Calculated properties

At the r²SCAN ΔSCF on r²SCAN+rVV10 geometries level, an N atom (in C3H10NSi; bonded to H and Si, and to Hf of the surface) of reacted SiMe3(NHSiMe3) (split into C3H9Si (on O) and C3H10NSi (on Hf)) on clean (1̄11)-oriented monoclinic HfO₂ surface (at a coverage of 0.76/nm²) (remark: not checked against measurements; other products may be lower) shows a core-level N 1s binding-energy shift (relative to N bonded to H and 2 Si in gaseous SiMe3(NHSiMe3)) of -1.43 eV, an initial-state part of the N 1s shift (relative to N bonded to H and 2 Si in gaseous SiMe3(NHSiMe3)) of 0.23 eV and a final-state (screening) part of the N 1s shift (relative to N bonded to H and 2 Si in gaseous SiMe3(NHSiMe3)) of -1.66 eV.
At the ωB97M-V//ωB97X-D3(BJ) level, gaseous CuCl(vtms) (name: chloro(vinyltrimethylsilane)copper) (remark: not checked against measurements) shows an EA (vertical) of 0.26 eV, an adiabatic electron affinity of 0.73 eV and an anion VDE of 1.16 eV.
According to PBEsol (partly with r²SCAN force constants) + T-matrix and Boltzmann transport, a lithium dopant on a zinc site (Li_Zn) in Ga1 In1 O4 Zn1 (space group #160) (ordered cell, defect charge -1, defect density 1e20 cm⁻³, scattering by free carriers not included) (remark: the same calculation in r2SCAN missed its lab check on dopants that give free carriers; the real, disordered material conducts heat much less well) has an average inverse relaxation time for phonon-defect scattering at 0.5 THz (mass term only) of 0.0044 ns⁻¹, an average inverse relaxation time for phonon-defect scattering at 1 THz (mass term only) of 0.069 ns⁻¹, an average inverse relaxation time for phonon-defect scattering at 1.5 THz (mass term only) of 0.33 ns⁻¹, an average inverse relaxation time for phonon-defect scattering at 2 THz (mass term only) of 1.2 ns⁻¹, an average inverse relaxation time for phonon-defect scattering at 3 THz (mass term only) of 13 ns⁻¹ and an average inverse relaxation time for phonon-defect scattering at 4 THz (mass term only) of 26 ns⁻¹.
According to r2SCAN meta-GGA, an arsenic–carbon defect pair (As_Si–C_O) in low quartz (SiO₂) (charge 0, C1 symmetry, local vibrational mode: the 2nd highest of 2, an asymmetric Si-C-As stretch, in a phonon gap) (remark: its lab check passed, but had no case like this; may lie within the host's longitudinal optical band) has a harm. freq. of 910 cm-1, a harmonic vibrational wavenumber after ¹²C → ¹³C isotopic substitution of the defect's C of 886 cm-1 and a harmonic frequency with one ²⁸Si atom 1.85 Å from the defect's C replaced by ³⁰Si of 907 cm-1.
According to detailed balance with unit sticking on optB88-vdW//rev-vdW-DF2, adsorbed SiF₂ on Si-terminated tetragonal MoSi₂(112) (remark: the same calculation in rev-vdW-DF2 missed its lab check on binding energies) has a log10 k_des (s⁻¹) at 200 °C of -0.8, a log10 k_des (s⁻¹) at 300 °C of 2.3 and a log10 k_des (s⁻¹) at 400 °C of 4.4.
At the ωB97M-V//ωB97X-D3(BJ) level, the reaction POBr(g) + e⁻ → PBr⁻(g) + O(g) (remark: not checked against measurements) shows a thermochemical threshold Eth(0 K) of 5.23 eV.
According to harmonic transition-state theory on optB88-vdW//rev-vdW-DF2, the dissociation of adsorbed BN into adsorbed B and N on Al-terminated Al₃Ta(110) (remark: the same calculation in rev-vdW-DF2 missed its lab check on barriers) has a log₁₀ of the forward rate constant kf (s⁻¹) at 200 °C of -6.8, a log₁₀ of the forward rate constant kf (s⁻¹) at 300 °C of -3.3, a log₁₀ of the forward rate constant kf (s⁻¹) at 400 °C of -0.8 and a log10 of the reverse rate constant in s⁻¹ at 300 °C, per site at unit coverages of 9.0.
According to ωB97M-V/SMD//B3LYP-D4 with 12 explicit outer waters plus a DLPNO-CCSD(T) correction found without them, the aqueous equilibrium [In(C3H4N2)(H2O)5]³⁺ ⇌ [In(C3H4N2)(OH)(H2O)4]²⁺ + H⁺ (ligand, in any protonation state: imidazole) (remark: the same calculation in ωB97M-V/SMD missed its lab check; the method's mean absolute error on like measurements is 1.9 log units) has an acid dissociation constant (pKa) at 25 °C of 5.1.
At the harmonic transition-state theory on r²SCAN+rVV10//rev-vdW-DF2 level, the dissociation of adsorbed Mo(NH)Cl₃ into adsorbed Mo(NH)Cl₂ and Cl on Mo/N-terminated β-Mo₂N(001) (remark: the same calculation in rev-vdW-DF2 missed its lab check on barriers; the program warned about an electronic state) shows a log₁₀ of the forward rate constant kf (s⁻¹) at 200 °C of 8.2, a log₁₀ of the forward rate constant kf (s⁻¹) at 300 °C of 9.1, a log₁₀ of the forward rate constant kf (s⁻¹) at 400 °C of 9.7 and a log10 of the reverse rate constant in s⁻¹ at 300 °C, per site at unit coverages of 9.2.
According to PBEsol on HSE06 geometries, a native oxygen interstitial (Oᵢ) in rutile SnO₂ (space group #136) (charge +1, spin 1/2, about C1 symmetry, nucleus: Sn with 6 O at 2.04 to 2.09 Å, 3.41 Å from the atom with the most spin) (remark: the isotropic part lacks core polarization) has a ¹¹⁹Sn isotropic hyperfine parameter of -7.09 MHz and a ¹¹⁹Sn dipolar hyperfine coupling T (A∥ = a_iso + 2T) of -0.76 MHz.
At the harmonic transition-state theory on r²SCAN+rVV10//rev-vdW-DF2 level, CH₃CH₂CH₂CH₃* → CH₃CH₂CH₂CH₂* + H* on Ir(211) (remark: the same calculation in rev-vdW-DF2 missed its lab check on barriers) shows a log₁₀ of the forward rate constant kf (s⁻¹) at 200 °C of 10.4, a log₁₀ of the forward rate constant kf (s⁻¹) at 300 °C of 10.7, a log₁₀ of the forward rate constant kf (s⁻¹) at 400 °C of 11.0, a log10 of the reverse rate constant in s⁻¹ at 300 °C, per site at unit coverages of 3.5 and a base-10 logarithm of the reactive sticking coefficient at 300 °C of 0.0.
At the RPBE//rev-vdW-DF2 level, the reaction Rh(C2H4)2(acac)(g) + 19/4 O2(g) → Rh(s) + 2 C2H4(g) + 3 CO2(g) + 2 CO(g) + 7/2 H2O(g) (acac: acetylacetonate) (remark: this method missed its lab check, putting depositions too far uphill) shows an electronic reaction energy ΔEr of -17.35 eV, a ΔG_rxn (200 °C, each gas at 1 bar) of -20.90 eV, a ΔG_rxn (300 °C, each gas at 1 bar) of -21.60 eV and a ΔG_rxn (400 °C, each gas at 1 bar) of -22.29 eV.
At the optB88-vdW//rev-vdW-DF2 level, the reaction Ru(C6H6)(chd)* → Ru(cyclo[CCHCHCHCHCH])(chd)* + H* on Ru(0001) precovered with 3.8 NH per nm² (1.59 nm² cell, chd: 1,3-cyclohexadiene) (remark: the same calculation in rev-vdW-DF2 missed its lab check on clean surfaces' barriers) shows an intrinsic activation energy of the surface step, from the adsorbed reactant of 0.75 eV and a TS energy shift, covered minus clean surface, gas-referenced of 0.67 eV.
According to optB88-vdW//r²SCAN+rVV10, the reaction Mo(CO)6 → MoC6O6(NH2)* (in which the surface's Si-N bond parts, with what it took from the surface in brackets) at a full inhibitor layer of 2,2,6,6-tetramethyl-3,5-heptanedione (enol) (bound by Hthd + NH2* → C11H19O2* + NH3; 1.7 per nm²), less one molecule per cell, on amorphous Si₃N₄ with surface densities of 4.3 NH₂ and 4.3 NH per nm² (supercell area of 1.16 nm²) (remark: not checked against measurements; its edge-sharing tetrahedra may be unusually reactive; one patch of a glass that a learned potential made; the reference layer relaxed to a lower form; the slab has a lower form) has a ΔETS (vs. separated reactants) of 0.73 eV, a barrier height measured from the adsorbed state of 1.57 eV, a transition-state energy difference between the inhibited and uninhibited surfaces (inhibited − uninhibited, each at its best site) of -0.18 eV and a reaction energy with the products still adsorbed, referenced to the separated reactants of -0.65 eV.
According to LAK on r²SCAN geometries, an O atom (neighbours Ga at 1.78 Å (which has 3 O), Zn at 2.00 Å (4 O), In at 2.11 Å (5 O); 2.96 Å from the defect) at an O vacancy (charge +1; the missing O was bonded to 1 In, 1 Ga and 2 Zn; nearest metals Ga at 1.9 Å, Zn at 2.0 Å, Zn at 2.4 Å, In at 2.6 Å and In at 3.4 Å) in amorphous 3:1:2 indium-gallium-zinc oxide (remark: not checked against measurements; a learned potential made the glass; this form is never the stable one in HSE06) has a one-third of the trace of the ¹⁷O hyperfine tensor of -56.0 MHz, a ¹⁷O hyperfine tensor eigenvalue closest to zero of -40.4 MHz, a principal ¹⁷O hyperfine coupling constant of intermediate magnitude of -41.3 MHz and a ¹⁷O HFC tensor principal value of greatest magnitude of -86.5 MHz.
At the HSE06 hybrid DFT level, a Si DB backed by three O atoms near the Si₀.₇₅Ge₀.₂₅(001)/SiO₂ interface, Si₀.₇₅Ge₀.₂₅ strained to Si (within non-crystalline SiO₂, 3.6 Å from interface no. 2) (remark: one site in one model) shows a net spin magnetic moment in charge state 0 of 1 μB, a nearest-neighbor distance of the Si atom, to O, charge state 0 of 1.62 Å, a q_IAO(Si), charge state 0 of 1.40 e and a Hirshfeld spin population of the most spin-polarized atom, Si, charge state 0 of 0.70 μB.
At the DFT-LDA level, wurtzite Al₀.₆₇Sc₀.₃₃N containing 16.7 at.% yttrium relative to total cations ((0001) layer biaxially strained by -1%, one Al₂₄Sc₁₆Y₈N₄₈ quasirandom cell, no configurational averaging) (remark: not checked against measurements) shows a static relative permittivity εr normal to c at constant strain of 10.95 and a static dielectric constant parallel to c at constant strain, ε∥^S of 15.84.
According to PBE0-D3(BJ)//ωB97X-D3(BJ), the gas-phase dissociation AlMe2Cl → AlMe2 + Cl (remark: not checked against measurements) has a BDE at 0 K of 5.15 eV.
According to PBE0-D3(BJ)//ωB97X-D3(BJ), ion-pair production in the gas phase (e + AlH₂(SH) → AlH(SH)⁺ + H⁻ + e) (remark: not checked against measurements) has a thermochemical threshold Eth(0 K) of 10.00 eV.
At the rev-vdW-DF2 level, the reaction Mo(PhMe)* + O* → Mo(cyclo[C(CH2)CHCHCHCHCH])* + OH* on Mo(110) (remark: this method missed its lab check; the barrier may be far too high, as the path may not begin at the reactant's lowest pose) shows an energy barrier measured from the isolated adsorbed reactants of 2.01 eV.
According to r2SCAN meta-GGA, the aluminum vacancy on the aluminum/copper-terminated (001) face of CuAl in the C2/m structure (ideal bulk cut, most stable termination, unit cell with β = 125°) (remark: this method missed its lab check on pure metals' adatoms; its lowest form is Cu vacancy plus Cu on Al's site; a lower path may exist) has a migration barrier perpendicular to [01̄0] of 1.80 eV, an activation energy Q for diffusion transverse to [01̄0], formation plus migration, at exact stoichiometry and 300 °C of 2.74 eV and a relative saddle energy (path ⊥ [01̄0], unreconstructed defect taken as zero) of 1.58 eV.
At the harmonic transition-state theory on RPBE//rev-vdW-DF2 level, CH₃NH* → CH₃* + NH* on Co(0001) shows a log₁₀ of the forward rate constant kf (s⁻¹) at 200 °C of 0.0, a log₁₀ of the forward rate constant kf (s⁻¹) at 300 °C of 2.3, a log₁₀ of the forward rate constant kf (s⁻¹) at 400 °C of 3.9 and a log10 of the reverse rate constant in s⁻¹ at 300 °C, per site at unit coverages of -1.3.
According to transition-state theory on r²SCAN+rVV10, the reaction Hf(NMe2)4 → C8H23HfN4* + H* (by C-H scission; Hf(NMe2)4 = tetrakis(dimethylamido)hafnium) at a full inhibitor layer of acetic acid (bound by AcOH → C2H3O2* + ½ H2; 6.7 per nm²) on bare copper(111) (1.48 nm² supercell, gas pressure 10 Pa) (remark: not checked against measurements; the inhibitors move aside, over an unknown barrier; with estimated vibrations) has an Arrhenius Ea of the reaction from the adsorbed state at 250 °C of 1.06 eV, a base-10 logarithm of the Arrhenius A factor for reaction from the adsorbed precursor state in s⁻¹ at 250 °C of 9.9, a common logarithm of the forward reaction rate coefficient (per second, from the adsorbed state) at 250 °C of -0.3, a log10 of the rate constant of the reverse reaction in s⁻¹ at 250 °C of 4.6 and a log10 of the reactive sticking coefficient at 250 °C of -14.9.
At the PBE0-D3(BJ)//ωB97X-D3(BJ) level, gaseous Ti(NH3) (name: amminetitanium) (remark: the singlet is spin-contaminated, so the true gap is probably about twice this) shows a singlet energy relative to the triplet (without ZPE) of 0.47 eV.
At the HSE06 hybrid DFT level, an O atom (bonded to 1 Si at 1.61 Å and 1 Zr at 2.06 Å with an angle of 122°; 2.5 Å from the defect's centre; 0.5 Å into the amorphous SiO2 from the interface) at an O vacancy (charge -2; 1.8 Å into the orthorhombic Hf0.5Zr0.5O2 from the interface) in a stack of o-Hf₀.₅Zr₀.₅O₂(100) on a-SiO₂ (remark: one small model of the interface; the alloy is an ordered stand-in) shows a q_O (IAO, ground state) of -0.88 e.
At the r²SCAN-D4//ωB97X-D3(BJ) level, the gas-phase dissociative ionization e⁻ + PMe2(SMe) → PMe(SMe)⁺ + CH3 + 2 e⁻ (remark: not checked against measurements) shows a thermochemical threshold Eth(0 K) of 9.76 eV.
At the PBEsol on rescaled r²SCAN geometries level, Hᵢ diffusion in N1 Ta2 (space group #162) (remark: not checked against measurements; reaching this path from the most stable site may cost more) shows a migration energy for three-dimensional diffusion excluding zero-point energy of 0.94 eV and a migration energy Em for three-dimensional diffusion including r2SCAN ZPE of 1.03 eV.
According to ωB97M-V/SMD//B3LYP-D4, Si–Ge bond cleavage in SiH₂(OH)-Ge(GeH₃)₃ (a cluster model of SiGe) by OH⁻ in aqueous solution (microsolvated by 3 extra waters, 1 mol/L etchant, associative route) (remark: this method missed its lab check; the change with temperature is unreliable; ωB97M-V's barriers for Ge and SiGe are far above those from measured etch rates) has a maximum Gibbs energy rise from the reactants or any minimum to a later transition state at 80 °C of 54.5 kJ mol⁻¹ and a base-10 logarithm of the per-bond Eyring rate in s⁻¹ at 80 °C and an etchant concentration of 1 mol L⁻¹ of 4.8.
According to r²SCAN+rVV10, the band of the O-H stretch of hydrogen-bonded OH2 bonded to Al (the 3rd highest in wavenumber of 6 such; one mode per cell) on AlN(0001) surface with 75% of the surface Al sites terminated by OH and 25% by H₂O (simulation cell of 1.0 nm²) (remark: the slab has an unscreened polarization field; noisy force constants; rough for a hydrogen-bonded group) has an anharmonic wavenumber estimated from a Morse potential of 2657 cm-1.
According to PBE0-D3(BJ)/SMD//B3LYP-D4, the aqueous Si-Si cleavage reaction between HCl and the Si(SiH₃)₂(OH)-SiH₃ cluster model of silicon (3 extra explicit H2O, [preassociated etchant] = 1 M, direct route, no adduct) (remark: this method missed its lab check; the change with temperature is unreliable) has a log₁₀(k_TST/s⁻¹) per bond (80 °C, [preassociated etchant] = 1 M) of -6.6.
According to r2SCAN meta-GGA, Si→Rh substitution (Si in place of Rh) at the Σ3 (111)[11̄0] symmetric tilt GB in CsCl-structure RhAl (replacing Rh at the most open boundary site, coverage of one solute atom per 0.61 nm²) (remark: not checked against measurements; the solute relaxes over 1 Å off that site) has a segregation energy from substitutional solution in the RhAl bulk (negative when the solute is bound) of -0.91 eV.
At the ωB97M-V//ωB97X-D3(BJ) level, the gas-phase dissociative ionization e⁻ + SeMe(SH) → SeMe + SH⁺ + 2 e⁻ (remark: not checked against measurements) shows a thermochemical threshold Eth(0 K) of 12.75 eV.